Relaxed structures from a DFT study of the reaction B(C2H5)2* → BC2H5* + H* + C2H4(g) (β-hydride elimination; the group's β H atom goes to a surface Ge atom that is three or more bonds from its site) at the two atoms of one dimer (Ge-B(C2H5)2 and Ge-H) on otherwise clean Si(001)-2×1, with its top layer of Ge

They can include metastable forms and reference structures, such as a clean host or a free molecule. Learned potentials proposed many of the starting structures, and made any amorphous part.

A slab (BC4Ge16H43Si96), relaxed in r2SCAN+rVV10 with the first 64 atoms held:
160
Lattice="15.3748 0 0 0 15.3748 0 0 0 25" pbc="T T F"
H 1.922 0.789 6
H 5.766 0.789 6
H 9.609 0.789 6
H 13.453 0.789 6
H 1.922 3.055 6
H 5.766 3.055 6
H 9.609 3.055 6
H 13.453 3.055 6
H 1.922 4.633 6
H 5.766 4.633 6
H 9.609 4.633 6
H 13.453 4.633 6
H 1.922 6.899 6
H 5.766 6.899 6
H 9.609 6.899 6
H 13.453 6.899 6
H 1.922 8.476 6
H 5.766 8.476 6
H 9.609 8.476 6
H 13.453 8.476 6
H 1.922 10.742 6
H 5.766 10.742 6
H 9.609 10.742 6
H 13.453 10.742 6
H 1.922 12.32 6
H 5.766 12.32 6
H 9.609 12.32 6
H 13.453 12.32 6
H 1.922 14.586 6
H 5.766 14.586 6
H 9.609 14.586 6
H 13.453 14.586 6
Si 1.922 1.922 6.968
Si 5.766 1.922 6.968
Si 9.609 1.922 6.968
Si 13.453 1.922 6.968
Si 1.922 5.766 6.968
Si 5.766 5.766 6.968
Si 9.609 5.766 6.968
Si 13.453 5.766 6.968
Si 1.922 9.609 6.968
Si 5.766 9.609 6.968
Si 9.609 9.609 6.968
Si 13.453 9.609 6.968
Si 1.922 13.453 6.968
Si 5.766 13.453 6.968
Si 9.609 13.453 6.968
Si 13.453 13.453 6.968
Si 0 1.922 8.327
Si 3.844 1.922 8.327
Si 7.687 1.922 8.327
Si 11.531 1.922 8.327
Si 0 5.766 8.327
Si 3.844 5.766 8.327
Si 7.687 5.766 8.327
Si 11.531 5.766 8.327
Si 0 9.609 8.327
Si 3.844 9.609 8.327
Si 7.687 9.609 8.327
Si 11.531 9.609 8.327
Si 0 13.453 8.327
Si 3.844 13.453 8.327
Si 7.687 13.453 8.327
Si 11.531 13.453 8.327
Si 3.858 0 9.686
Si 7.637 0 9.686
Si 11.54 0 9.687
Si 15.322 0.001 9.684
Si 3.892 3.842 9.681
Si 7.674 3.841 9.679
Si 11.582 3.842 9.684
Si 15.357 3.845 9.687
Si 3.858 7.688 9.685
Si 7.644 7.688 9.682
Si 11.554 7.687 9.679
Si 15.322 7.687 9.687
Si 3.892 11.532 9.683
Si 7.674 11.534 9.68
Si 11.582 11.533 9.683
Si 15.358 11.53 9.686
Si 1.898 0 10.963
Si 9.582 -0.001 10.973
Si 1.944 3.845 10.962
Si 9.629 3.84 10.959
Si 1.9 7.689 10.965
Si 9.598 7.686 10.955
Si 1.943 11.531 10.963
Si 9.629 11.535 10.957
Si 13.426 0.002 11.12
Si 5.789 3.837 11.109
Si 13.473 3.849 11.127
Si 5.748 7.688 11.113
Si 13.429 7.686 11.128
Si 5.79 11.536 11.112
Si 13.474 11.526 11.125
Si 5.743 15.373 11.123
Si 1.925 1.923 12.298
Si 9.614 1.925 12.308
Si 1.925 5.766 12.301
Si 9.65 5.76 12.275
Si 1.923 9.611 12.303
Si 9.655 9.614 12.27
Si 9.613 13.448 12.309
Si 1.922 13.453 12.299
Si 5.769 1.922 12.517
Si 13.454 1.923 12.517
Si 5.759 5.76 12.497
Si 13.435 5.765 12.533
Si 5.761 9.614 12.504
Si 13.437 9.609 12.528
Si 5.769 13.449 12.52
Si 13.452 13.454 12.513
Si 7.779 5.807 13.727
Si 7.79 9.561 13.725
Si 0.078 1.794 13.791
Si 7.761 1.784 13.802
Si 3.774 2.054 13.791
Si 11.463 2.051 13.803
Si 3.776 5.639 13.792
Si 11.425 5.682 13.802
Si 0.073 5.895 13.789
Si 0.068 9.477 13.791
Si 3.774 9.745 13.796
Si 11.43 9.695 13.795
Si 3.77 13.327 13.791
Si 11.463 13.325 13.8
Si 0.072 13.583 13.789
Si 7.762 13.581 13.807
Ge 2.911 0.004 14.6
Ge 10.6 0 14.605
Ge 0.939 3.847 14.601
Ge 8.672 3.804 14.621
Ge 2.918 7.691 14.603
Ge 0.925 11.529 14.597
Ge 8.683 11.562 14.627
Ge 10.902 7.691 14.986
Ge 8.392 7.681 15.074
Ge 0.53 0 15.403
Ge 3.325 3.846 15.404
Ge 11.045 3.858 15.403
Ge 0.535 7.686 15.402
Ge 3.306 11.539 15.404
Ge 11.059 11.515 15.401
Ge 8.216 15.372 15.41
H 5.972 9.79 16.257
H 11.413 7.693 16.439
H 6.74 5.682 16.974
B 7.614 7.74 16.988
C 6.096 9.666 17.336
H 8.252 9.858 17.352
H 9.209 5.57 17.492
C 7.182 6.406 17.667
H 5.309 8.99 17.68
C 7.505 9.129 17.685
H 5.923 10.638 17.799
C 8.472 5.794 18.267
H 6.461 6.574 18.474
H 8.248 4.863 18.791
H 7.591 9.044 18.774
H 8.944 6.473 18.98

A slab (BC4Ge16H43Si96), relaxed in r2SCAN+rVV10 with the first 64 atoms held:
160
Lattice="15.3748 0 0 0 15.3748 0 0 0 25" pbc="T T F"
H 1.922 0.789 6
H 5.766 0.789 6
H 9.609 0.789 6
H 13.453 0.789 6
H 1.922 3.055 6
H 5.766 3.055 6
H 9.609 3.055 6
H 13.453 3.055 6
H 1.922 4.633 6
H 5.766 4.633 6
H 9.609 4.633 6
H 13.453 4.633 6
H 1.922 6.899 6
H 5.766 6.899 6
H 9.609 6.899 6
H 13.453 6.899 6
H 1.922 8.476 6
H 5.766 8.476 6
H 9.609 8.476 6
H 13.453 8.476 6
H 1.922 10.742 6
H 5.766 10.742 6
H 9.609 10.742 6
H 13.453 10.742 6
H 1.922 12.32 6
H 5.766 12.32 6
H 9.609 12.32 6
H 13.453 12.32 6
H 1.922 14.586 6
H 5.766 14.586 6
H 9.609 14.586 6
H 13.453 14.586 6
Si 1.922 1.922 6.968
Si 5.766 1.922 6.968
Si 9.609 1.922 6.968
Si 13.453 1.922 6.968
Si 1.922 5.766 6.968
Si 5.766 5.766 6.968
Si 9.609 5.766 6.968
Si 13.453 5.766 6.968
Si 1.922 9.609 6.968
Si 5.766 9.609 6.968
Si 9.609 9.609 6.968
Si 13.453 9.609 6.968
Si 1.922 13.453 6.968
Si 5.766 13.453 6.968
Si 9.609 13.453 6.968
Si 13.453 13.453 6.968
Si 0 1.922 8.327
Si 3.844 1.922 8.327
Si 7.687 1.922 8.327
Si 11.531 1.922 8.327
Si 0 5.766 8.327
Si 3.844 5.766 8.327
Si 7.687 5.766 8.327
Si 11.531 5.766 8.327
Si 0 9.609 8.327
Si 3.844 9.609 8.327
Si 7.687 9.609 8.327
Si 11.531 9.609 8.327
Si 0 13.453 8.327
Si 3.844 13.453 8.327
Si 7.687 13.453 8.327
Si 11.531 13.453 8.327
Si 3.894 0 9.681
Si 7.677 0 9.683
Si 11.588 0 9.68
Si 15.363 0 9.685
Si 3.86 3.844 9.684
Si 7.64 3.843 9.686
Si 11.543 3.842 9.682
Si 15.324 3.845 9.686
Si 3.897 7.688 9.687
Si 7.665 7.687 9.679
Si 11.575 7.688 9.681
Si 15.361 7.687 9.687
Si 3.862 11.53 9.686
Si 7.64 11.532 9.686
Si 11.544 11.532 9.683
Si 15.325 11.531 9.685
Si 1.947 0 10.964
Si 9.64 0 10.957
Si 1.9 3.845 10.963
Si 9.591 3.846 10.967
Si 1.946 7.688 10.966
Si 9.622 7.687 10.953
Si 1.902 11.531 10.964
Si 9.591 11.527 10.968
Si 5.789 -0.001 11.113
Si 13.479 0.002 11.121
Si 5.743 3.848 11.121
Si 13.424 3.844 11.12
Si 5.788 7.688 11.128
Si 13.468 7.688 11.117
Si 5.746 11.523 11.125
Si 13.426 11.534 11.118
Si 1.922 1.923 12.299
Si 9.613 1.917 12.296
Si 1.92 5.764 12.302
Si 9.566 5.77 12.283
Si 1.922 9.611 12.303
Si 9.566 9.603 12.286
Si 1.925 13.452 12.301
Si 9.616 13.457 12.295
Si 5.76 1.919 12.505
Si 13.451 1.925 12.519
Si 5.783 5.763 12.525
Si 13.45 5.77 12.516
Si 5.787 9.609 12.532
Si 13.455 9.608 12.512
Si 5.763 13.454 12.507
Si 13.455 13.455 12.518
Si 3.771 1.793 13.791
Si 11.456 1.786 13.8
Si 7.756 2.037 13.776
Si 0.074 2.05 13.793
Si 0.071 5.634 13.796
Si 7.783 5.708 13.796
Si 11.423 5.816 13.757
Si 3.777 5.892 13.788
Si 3.778 9.478 13.79
Si 11.43 9.572 13.751
Si 0.072 9.739 13.796
Si 7.789 9.667 13.811
Si 0.076 13.322 13.793
Si 7.761 13.339 13.774
Si 3.773 13.579 13.793
Si 11.463 13.606 13.798
Ge 0.937 -0.001 14.602
Ge 8.621 0.002 14.601
Ge 2.914 3.845 14.603
Ge 10.524 3.798 14.612
Ge 0.933 7.686 14.6
Ge 2.918 11.526 14.607
Ge 10.539 11.592 14.604
Ge 8.208 7.676 15.099
Ge 10.722 7.699 15.073
Ge 3.32 -0.001 15.405
Ge 11.005 0.007 15.418
Ge 0.529 3.841 15.408
Ge 8.157 3.845 15.356
Ge 3.313 7.683 15.397
Ge 0.531 11.532 15.409
Ge 8.178 11.539 15.361
H 11.376 7.697 16.464
H 5.859 9.988 16.515
H 6.255 5.741 16.705
B 7.304 7.709 16.983
C 6.547 6.442 17.493
C 5.978 9.745 17.576
H 8.14 9.692 17.635
C 7.313 9.01 17.845
H 5.121 9.135 17.868
H 8.44 5.453 18.014
H 5.634 6.73 18.029
H 5.939 10.684 18.13
C 7.492 5.723 18.484
H 7.036 4.799 18.843
H 7.351 8.761 18.913
H 7.711 6.353 19.348

A slab (BC4Ge16H43Si96), relaxed in r2SCAN+rVV10 with the first 64 atoms held:
160
Lattice="15.3748 0 0 0 15.3748 0 0 0 27.5" pbc="T T F"
H 1.922 0.789 6
H 5.766 0.789 6
H 9.609 0.789 6
H 13.453 0.789 6
H 1.922 3.055 6
H 5.766 3.055 6
H 9.609 3.055 6
H 13.453 3.055 6
H 1.922 4.633 6
H 5.766 4.633 6
H 9.609 4.633 6
H 13.453 4.633 6
H 1.922 6.899 6
H 5.766 6.899 6
H 9.609 6.899 6
H 13.453 6.899 6
H 1.922 8.476 6
H 5.766 8.476 6
H 9.609 8.476 6
H 13.453 8.476 6
H 1.922 10.742 6
H 5.766 10.742 6
H 9.609 10.742 6
H 13.453 10.742 6
H 1.922 12.32 6
H 5.766 12.32 6
H 9.609 12.32 6
H 13.453 12.32 6
H 1.922 14.586 6
H 5.766 14.586 6
H 9.609 14.586 6
H 13.453 14.586 6
Si 1.922 1.922 6.968
Si 5.766 1.922 6.968
Si 9.609 1.922 6.968
Si 13.453 1.922 6.968
Si 1.922 5.766 6.968
Si 5.766 5.766 6.968
Si 9.609 5.766 6.968
Si 13.453 5.766 6.968
Si 1.922 9.609 6.968
Si 5.766 9.609 6.968
Si 9.609 9.609 6.968
Si 13.453 9.609 6.968
Si 1.922 13.453 6.968
Si 5.766 13.453 6.968
Si 9.609 13.453 6.968
Si 13.453 13.453 6.968
Si 0 1.922 8.327
Si 3.844 1.922 8.327
Si 7.687 1.922 8.327
Si 11.531 1.922 8.327
Si 0 5.766 8.327
Si 3.844 5.766 8.327
Si 7.687 5.766 8.327
Si 11.531 5.766 8.327
Si 0 9.609 8.327
Si 3.844 9.609 8.327
Si 7.687 9.609 8.327
Si 11.531 9.609 8.327
Si 0 13.453 8.327
Si 3.844 13.453 8.327
Si 7.687 13.453 8.327
Si 11.531 13.453 8.327
Si 3.859 0 9.687
Si 7.636 0 9.687
Si 11.54 0 9.687
Si 15.323 0 9.683
Si 3.891 3.842 9.683
Si 7.673 3.841 9.68
Si 11.581 3.842 9.684
Si 15.358 3.845 9.685
Si 3.858 7.687 9.686
Si 7.643 7.688 9.683
Si 11.553 7.687 9.679
Si 15.323 7.688 9.687
Si 3.892 11.532 9.683
Si 7.673 11.534 9.68
Si 11.582 11.533 9.683
Si 15.358 11.53 9.686
Si 1.899 0.001 10.963
Si 9.582 -0.001 10.974
Si 1.943 3.845 10.964
Si 9.628 3.841 10.958
Si 1.899 7.687 10.966
Si 9.597 7.686 10.955
Si 1.944 11.531 10.964
Si 9.629 11.535 10.957
Si 5.743 0 11.126
Si 13.427 0 11.118
Si 5.789 3.837 11.112
Si 13.474 3.85 11.124
Si 5.748 7.686 11.116
Si 13.429 7.688 11.126
Si 5.79 11.536 11.113
Si 13.474 11.526 11.124
Si 1.922 1.923 12.3
Si 9.614 1.926 12.307
Si 1.92 5.765 12.304
Si 9.649 5.76 12.275
Si 1.923 9.61 12.303
Si 9.655 9.614 12.27
Si 9.613 13.448 12.308
Si 1.921 13.454 12.299
Si 5.77 1.924 12.523
Si 13.456 1.922 12.512
Si 5.759 5.758 12.503
Si 13.436 5.767 12.528
Si 5.76 9.613 12.505
Si 13.437 9.609 12.527
Si 5.769 13.45 12.521
Si 13.452 13.453 12.512
Si 7.781 5.805 13.732
Si 7.79 9.561 13.725
Si 0.074 1.793 13.793
Si 7.765 1.788 13.806
Si 11.466 2.049 13.797
Si 3.77 2.055 13.794
Si 3.772 5.637 13.795
Si 11.428 5.685 13.797
Si 0.067 5.894 13.793
Si 0.067 9.477 13.79
Si 3.773 9.744 13.797
Si 11.43 9.696 13.795
Si 3.77 13.328 13.792
Si 11.464 13.325 13.8
Si 0.071 13.583 13.789
Si 7.764 13.582 13.807
Ge 2.907 0.004 14.602
Ge 10.605 0.001 14.605
Ge 0.928 3.846 14.608
Ge 8.685 3.805 14.626
Ge 2.914 7.691 14.604
Ge 0.924 11.529 14.597
Ge 8.684 11.563 14.628
Ge 10.903 7.692 14.986
Ge 8.393 7.683 15.075
Ge 0.525 -0.001 15.406
Ge 3.315 3.845 15.409
Ge 11.067 3.858 15.396
Ge 0.531 7.687 15.404
Ge 3.305 11.539 15.404
Ge 11.061 11.515 15.401
Ge 8.221 15.373 15.409
H 5.981 9.817 16.256
H 11.416 7.692 16.439
H 6.697 5.705 16.961
B 7.602 7.749 16.985
C 6.103 9.688 17.336
H 8.261 9.86 17.355
H 9.165 5.556 17.479
C 7.15 6.419 17.658
H 5.31 9.019 17.677
C 7.506 9.138 17.685
H 5.938 10.661 17.801
C 8.43 5.784 18.255
H 6.43 6.594 18.466
H 8.192 4.853 18.772
H 7.59 9.048 18.774
H 8.91 6.452 18.973

A slab (BC2Ge16H39Si96), relaxed in r2SCAN+rVV10 with the first 64 atoms held:
154
Lattice="15.3748 0 0 0 15.3748 0 0 0 27.5" pbc="T T F"
H 1.922 0.789 6
H 5.766 0.789 6
H 9.609 0.789 6
H 13.453 0.789 6
H 1.922 3.055 6
H 5.766 3.055 6
H 9.609 3.055 6
H 13.453 3.055 6
H 1.922 4.633 6
H 5.766 4.633 6
H 9.609 4.633 6
H 13.453 4.633 6
H 1.922 6.899 6
H 5.766 6.899 6
H 9.609 6.899 6
H 13.453 6.899 6
H 1.922 8.476 6
H 5.766 8.476 6
H 9.609 8.476 6
H 13.453 8.476 6
H 1.922 10.742 6
H 5.766 10.742 6
H 9.609 10.742 6
H 13.453 10.742 6
H 1.922 12.32 6
H 5.766 12.32 6
H 9.609 12.32 6
H 13.453 12.32 6
H 1.922 14.586 6
H 5.766 14.586 6
H 9.609 14.586 6
H 13.453 14.586 6
Si 1.922 1.922 6.968
Si 5.766 1.922 6.968
Si 9.609 1.922 6.968
Si 13.453 1.922 6.968
Si 1.922 5.766 6.968
Si 5.766 5.766 6.968
Si 9.609 5.766 6.968
Si 13.453 5.766 6.968
Si 1.922 9.609 6.968
Si 5.766 9.609 6.968
Si 9.609 9.609 6.968
Si 13.453 9.609 6.968
Si 1.922 13.453 6.968
Si 5.766 13.453 6.968
Si 9.609 13.453 6.968
Si 13.453 13.453 6.968
Si 0 1.922 8.327
Si 3.844 1.922 8.327
Si 7.687 1.922 8.327
Si 11.531 1.922 8.327
Si 0 5.766 8.327
Si 3.844 5.766 8.327
Si 7.687 5.766 8.327
Si 11.531 5.766 8.327
Si 0 9.609 8.327
Si 3.844 9.609 8.327
Si 7.687 9.609 8.327
Si 11.531 9.609 8.327
Si 0 13.453 8.327
Si 3.844 13.453 8.327
Si 7.687 13.453 8.327
Si 11.531 13.453 8.327
Si 7.636 0 9.686
Si 11.552 -0.001 9.685
Si 15.331 0 9.683
Si 3.867 3.839 9.678
Si 7.662 3.844 9.684
Si 11.569 3.85 9.694
Si 15.357 3.841 9.681
Si 3.851 7.685 9.688
Si 7.638 7.686 9.687
Si 11.564 7.688 9.679
Si 15.334 7.687 9.685
Si 3.887 11.53 9.686
Si 7.668 11.532 9.683
Si 11.593 11.534 9.681
Si 15.373 11.534 9.679
Si 3.856 15.373 9.681
Si 9.602 7.712 10.946
Si 9.634 11.556 10.947
Si 9.589 0.01 10.961
Si 1.927 3.851 10.974
Si 9.608 3.884 10.982
Si 1.9 7.686 10.978
Si 1.943 11.521 10.974
Si 1.904 15.372 10.965
Si 13.437 -0.001 11.119
Si 5.765 3.819 11.099
Si 13.473 3.845 11.117
Si 5.745 7.671 11.124
Si 13.441 7.69 11.124
Si 5.786 11.516 11.121
Si 13.492 11.535 11.112
Si 5.74 15.36 11.119
Si 1.924 1.919 12.295
Si 9.622 1.938 12.295
Si 1.928 5.763 12.31
Si 9.649 5.827 12.315
Si 1.952 9.61 12.309
Si 9.684 9.635 12.26
Si 1.93 13.452 12.299
Si 9.623 13.465 12.304
Si 5.743 1.908 12.512
Si 13.476 1.921 12.511
Si 5.661 5.726 12.494
Si 13.474 5.759 12.516
Si 5.702 9.59 12.525
Si 13.501 9.623 12.51
Si 5.757 13.437 12.517
Si 13.483 13.453 12.514
Si 7.711 5.655 13.696
Si 7.779 9.599 13.679
Si 7.754 1.709 13.765
Si 0.089 1.792 13.797
Si 3.759 2.049 13.804
Si 11.478 2.043 13.789
Si 3.701 5.699 13.83
Si 11.463 5.671 13.784
Si 0.084 5.918 13.804
Si 0.108 9.461 13.803
Si 3.726 9.661 13.83
Si 11.488 9.744 13.756
Si 3.77 13.31 13.804
Si 11.483 13.338 13.786
Si 0.098 13.569 13.805
Si 7.762 13.566 13.786
Ge 10.606 -0.001 14.608
Ge 8.747 3.678 14.591
Ge 0.935 3.858 14.59
Ge 0.972 11.513 14.604
Ge 8.723 11.57 14.624
Ge 2.911 15.365 14.603
Ge 11.1 7.718 14.95
Ge 3.118 7.685 15.034
Ge 8.609 7.88 15.096
Ge 3.299 3.852 15.393
Ge 11.102 3.857 15.405
Ge 0.57 7.689 15.421
Ge 3.351 11.507 15.398
Ge 11.099 11.529 15.394
Ge 8.215 15.34 15.413
Ge 0.53 15.371 15.411
B 7.441 6.395 15.609
H 6.41 3.715 16.121
H 5.498 6.016 16.374
H 3.806 7.69 16.419
H 11.544 7.719 16.423
C 6.529 5.813 16.711
C 6.662 4.312 17.003
H 7.675 4.056 17.325
H 6.647 6.389 17.635
H 5.976 4.008 17.795
